First-principles data

amorphous HfO₂ film surface with an areal OH density of 6.7/nm², reaction O-H* + Hf(MeCp)2Me2 → O-Hf(MeCp)Me2* + MeCpH (Hf(MeCp)2Me2 = dimethylbis(methylcyclopentadienyl)hafnium), simulation cell cross-section 1.19 nm² by r²SCAN+rVV10 (remark: not checked against measurements; one patch of a glass that a learned potential made) => ΔEr for forming the adsorbed products from the non-interacting reactants -1.14 eV, net reaction energy with reactants and products at infinite separation -0.40 eV, reaction energy for desorption of the gaseous product 0.74 eV
the reaction Ru(tmm)(CO)3* → Ru(tmm)(CO)2* + CO* on Al-terminated RuAl(100), tmm: trimethylenemethane by optB88-vdW//rev-vdW-DF2 (remark: this method puts whole depositions too far uphill; a bond is so stretched that an adsorbate may be little more than its pieces) => ΔrE for separately adsorbed species -1.54 eV
reaction Ru(acac)* → Ru(CH3C(O)CHC(CH2)O)* + H* on Ru(0001), acac: acetylacetonate by rev-vdW-DF2 (remark: this method puts whole depositions too far uphill) => ΔrE for separately adsorbed species -0.72 eV
clean Si(001)-2×1, reaction As (adatom) + Si (top layer) → As (top layer) + Si (adatom) (an adatom's exchange into the top layer), 2.36 nm² cell by RPBE//r²SCAN+rVV10 (remark: not checked against measurements; a bare dimer is flat rather than buckled in some state) => reaction energy (negative = exothermic) 0.00 eV
bare Cu2O(111), ligand transfer O* + NbF5 → O-NbF4* + F*, which hands F to a top Cu atom (originally bonded to 1 O), 1.24 nm² cell by RPBE//r²SCAN+rVV10 (remark: not checked against measurements) => reaction energy relative to the separated reactants 0.09 eV
SiH₂(CH₃)₂* → SiH₂CH₃* + CH₃* on Cu(111) by optB88-vdW//rev-vdW-DF2 (remark: not checked against measurements) => ΔrE for separately adsorbed species 0.57 eV
dissociation of adsorbed Ir(C₂H₄) into adsorbed Ir and adsorbed C₂H₄ on the Ir(111) surface at an initial iodine coverage of 3.9 atoms/nm², cell cross-section 1.03 nm^2 by r²SCAN+rVV10//rev-vdW-DF2 (remark: this method puts whole depositions too far uphill) => ΔrE for separately adsorbed species 0.60 eV
dissociation of SiCl₃OC(CH₃)(CHC(CH₃)(O))* into acac* and SiCl₃* on Si-terminated RhSi(011) (MnP structure, b < a < c setting), acac: acetylacetonate by RPBE//rev-vdW-DF2 (remark: not checked against measurements; a lower, chelated state may have been missed) => ΔrE for separately adsorbed species 0.09 eV
H-passivated Si(100)-(2×1), each dimer atom bonded to one H, reaction Si-H* + MoOCl4 → Si-MoOCl3* + HCl (ligand exchange on a hydrogen-ended surface), periodic surface cell, 1.18 nm² by RPBE//r²SCAN+rVV10 (remark: not checked against measurements) => net reaction energy including product desorption, from separated reactants to separated products 0.85 eV, reaction energy for the lowest-energy site found, between separated reactants and separated products 0.64 eV, energy change from separated reactants to products still adsorbed on the surface 1.28 eV, energy cost of desorbing the gaseous product from the surface -0.43 eV
the reaction CH3NH* → CH3* + NH* on Si/Ti-terminated C54-TiSi2(131) (axes a < b < c) by rev-vdW-DF2 (remark: not checked against measurements) => ΔrE for separately adsorbed species -0.89 eV
a-SiC:H with 42 at.% H (modeled as Si₄₀C₄₄H₆₀), reaction Si-C + H2 → Si-H + H-C of one molecule with one Si-C bond, at one representative 1.88 Å Si–C bond, attacked Si coordinated by 1 H and 3 C, leaving C by 2 H and 2 Si at 108°, 111° and 112° to that bond by PBE0-D3(BJ) on r²SCAN+rVV10 geometries (remark: the same calculation in r2SCAN+rVV10 missed its lab check on reaction energies; the glass is a bond-switching model) => ΔE_rxn (vs. free molecule + empty glass, negative = favourable) 0.22 eV
bare W(110), reaction Hf(MeCp)2Me2 → C14H19Hf* + H* (by C-H scission; Hf(MeCp)2Me2 = dimethylbis(methylcyclopentadienyl)hafnium) at a full inhibitor layer of aniline (bound by aniline → C6H6N* + ½ H2; 2.0 per nm²), 1.48 nm² cell by rev-vdW-DF2//r²SCAN+rVV10 (remark: not checked against measurements) => ΔEr for forming the adsorbed products from the non-interacting reactants -1.11 eV
amorphous Al₂O₃ film surface with an areal OH density of 7.2/nm², reaction O-H* + Ru(EtCp)(NC4H4) → O-Ru(EtCp)* + pyrrole (Ru(EtCp)(NC4H4) = (ethylcyclopentadienyl)(pyrrolyl)ruthenium), simulation cell cross-section 1.11 nm² by optB88-vdW//r²SCAN+rVV10 (remark: not checked against measurements; one patch of a glass that a learned potential made; the slab has a lower form) => ΔEr for forming the adsorbed products from the non-interacting reactants -0.66 eV, net reaction energy with reactants and products at infinite separation -0.46 eV, reaction energy for desorption of the gaseous product 0.20 eV
pristine Mo(110), reaction MoO2Cl2 → MoO2Cl2* (between the inhibitors) at a full inhibitor layer of butylamine (bound by BuNH2 → C4H10N* + ½ H2; 5.9 per nm²), less one molecule per cell,, simulation cell cross-section 1.54 nm² by rev-vdW-DF2//r²SCAN+rVV10 (remark: not checked against measurements; the inhibitors move aside, over an unknown barrier) => ΔEr for forming the adsorbed products from the non-interacting reactants -3.48 eV
the reaction Al(CH3CH(CH2)CH3)3* + Co(tmeda)Cl2* → Al(CH3CH(CH2)CH3)3Cl* + Co(tmeda)Cl* on Al/Co-terminated CoAl(110), tmeda: tetramethylethylenediamine by rev-vdW-DF2 (remark: this method puts whole depositions too far uphill) => ΔrE for separately adsorbed species -0.41 eV
reaction NH3* + Cl* → NH2* + HCl* on Ni/Si-terminated NiSi(010) (axes b < a < c) by optB88-vdW//rev-vdW-DF2 (remark: not checked against measurements) => ΔrE for separately adsorbed species 1.21 eV
hydrogenated amorphous SiCN with 21 atomic percent hydrogen (simulated as Si₄₆N₃₂C₂₆H₂₈), reaction Si-C + NH3 → Si-NH2 + H-C of one molecule with one Si-C bond, lowest obtained in a survey of bonds of the same type by r²SCAN+rVV10 (remark: this method missed its lab check on reaction energies; the glass is a bond-switching model; this glass's gap and easiest reactions may be those of defects) => ΔE_rxn (vs. free molecule + empty glass, negative = favourable) -1.09 eV
cleavage of adsorbed cyclo[CH(SiI₂)CHCHCHCH] into adsorbed cyclopentadienyl and adsorbed SiI₂ on the Si-terminated NbSi₂(101̄2) surface by rev-vdW-DF2 (remark: not checked against measurements; a bond is so stretched that an adsorbate may be little more than its pieces; the surface itself rearranges) => ΔrE for separately adsorbed species 0.43 eV
SiI₂N(C(CH₃)(NCH₃))(CH₃)* → SiIN(C(CH₃)(NCH₃))(CH₃)* + I* on the Si-terminated CoSi₂(111) surface by RPBE//rev-vdW-DF2 (remark: not checked against measurements) => ΔrE for separately adsorbed species -0.55 eV
the reaction CH3NCH2* → CH3NCH* + H* on Al/Ir-terminated IrAl(110) by rev-vdW-DF2 (remark: not checked against measurements) => ΔrE for separately adsorbed species -0.35 eV
β-Si3N4(0001) with 6.0 OH and 6.0 NH per nm², reaction O-H* + RuCpEt(CO)2 → O-Ru(C5H5)(CO)2* + C2H6 (RuCpEt(CO)2 = dicarbonyl(cyclopentadienyl)(ethyl)ruthenium), 1.50 nm² cell by optB88-vdW//r²SCAN+rVV10 (remark: not checked against measurements; the slab has a lower form) => ΔEr for forming the adsorbed products from the non-interacting reactants -1.28 eV, net reaction energy with reactants and products at infinite separation -0.92 eV, reaction energy for desorption of the gaseous product 0.36 eV
the reaction SiCl* + H* → HCl* + Si* on Si-terminated tetragonal MoSi2(112) precovered with 7.3 Si per nm², 1.24 nm² cell by r²SCAN+rVV10//rev-vdW-DF2 (remark: not checked against measurements; the surface itself rearranges; the layer rearranges into a lower form than its reference; the search may have missed a lower arrangement of the layer) => ΔrE for separately adsorbed species 1.63 eV
reaction Ti(N(CH3)2)2(CH3)Cl* + H* → Ti(N(CH3)2)2Cl* + CH4* on Al-terminated γ-TiAl(110) by rev-vdW-DF2 (remark: this method puts whole depositions too far uphill) => ΔrE for separately adsorbed species -0.11 eV
CHCHCHCHCCCHCH dissociation into CHCHCCCHCH and C₂H₂ on the Si-terminated (011) surface of IrSi (lattice axes b < a < c) by optB88-vdW//rev-vdW-DF2 (remark: not checked against measurements) => ΔrE for separately adsorbed species -0.15 eV
the reaction Al(CH3)3Cl* + Rh(PF3)2* → Rh(CH3)(PF3)2* + Al(CH3)2Cl* on Al/Rh-terminated RhAl(110) by RPBE//rev-vdW-DF2 (remark: this method puts whole depositions too far uphill; a pose with a barely broken bond is lower) => ΔrE for separately adsorbed species -0.16 eV
H-covered diamond(111), reaction H* + H* → H2(g) (recombinative desorption) at two neighbouring top atoms (C-H and C-H), 0.88 nm² cell by r²SCAN+rVV10 (remark: not checked against measurements) => reaction energy to the separated products 4.12 eV
amorphous organosilicate dielectric (SiCOH) averaging 0.67 methyl groups per silicon atom (simulated as Si₂₇C₁₈O₄₅H₅₄), reaction Si-CH3 + HBr → Si-Br + CH4 of one molecule with one Si-CH3 bond, one site picked for a low-lying TS, d(Si–C) = 1.85 Å, attacked Si bound to 3 O + 1 C, leaving C to 3 H + 1 Si, ∠Si–C–X = 110°, 111°, 112° by PBE0-D3(BJ) on r²SCAN+rVV10 geometries (remark: the same calculation in r2SCAN+rVV10 missed its lab check on reaction energies; the glass is a bond-switching model) => overall reaction energy from the separated molecule and glass to the reacted glass and gaseous by-product (negative if exothermic) -1.07 eV
amorphous SiO₂ film surface with an areal OH density of 4.1/nm², reaction [C2H3O2]* + CoCp2 → C5H5* + [C2H3O2]Co(C5H5) (CoCp2 = bis(cyclopentadienyl)cobalt) at a full inhibitor layer of acetic acid (bound by AcOH + OH* → C2H3O2* + H2O; 3.4 per nm²), simulation cell cross-section 1.45 nm² by HSE06-D3(BJ)//r²SCAN+rVV10 (remark: not checked against measurements; one patch of a glass that a learned potential made; the slab has a lower form) => ΔEr for forming the adsorbed products from the non-interacting reactants 0.96 eV, net reaction energy with reactants and products at infinite separation 1.13 eV
surface-fluorinated β-Ga₂O₃(010), 11.6 F nm⁻², ligand transfer F* + Sn(acac)2 → acac* + SnF(acac), which hands acac to a top Ga atom (originally bonded to 3 F and 2 O), 1.37 nm^2 surface supercell by ωB97M-V//r²SCAN+rVV10 (remark: not checked against measurements; the surface is metastable, as it has a lower form) => reaction energy ΔE = E(separated products) − E(separated reactants) -1.12 eV, reaction energy from the separated reactants to the separated products, in the surface's lowest form found -1.27 eV
ZnF₂(110), ligand transfer F* + HBr → Br* + HF, which hands Br to a top Zn atom (originally bonded to 5 F), 1.65 nm^2 surface supercell by r²SCAN+rVV10 (remark: not checked against measurements) => reaction energy ΔE = E(separated products) − E(separated reactants) -0.27 eV, reaction energy with products still adsorbed, relative to the separated reactants -1.08 eV, desorption energy of the gaseous reaction product 0.81 eV, reaction energy from the separated reactants to the separated products, in the surface's lowest form found -0.42 eV
surface reaction MoO(NH₂)Cl₂(ads) → MoOCl₂(ads) + NH₂(ads) on Mo/N-terminated β-Mo₂N(001) by RPBE//rev-vdW-DF2 (remark: this method puts whole depositions too far uphill) => ΔrE for separately adsorbed species 0.82 eV
amorphous InGaZnO₄ film surface with an areal OH density of 6.9/nm², reaction Ru(tmm)(CO)3 → Ru(tmm)(CO)2* + CO (Ru(tmm)(CO)3 = tricarbonyl(trimethylenemethane)ruthenium) at a full inhibitor layer of (dimethylamino)trimethylsilane (bound by SiMe3(NMe2) + H* → SiC3H9* + C2H7N; 3.4 per nm²), less one molecule per cell,, simulation cell cross-section 1.16 nm² by r²SCAN+rVV10 (remark: not checked against measurements; one patch of a glass that a learned potential made; the slab has a lower form) => ΔEr for forming the adsorbed products from the non-interacting reactants 1.58 eV, net reaction energy with reactants and products at infinite separation 1.57 eV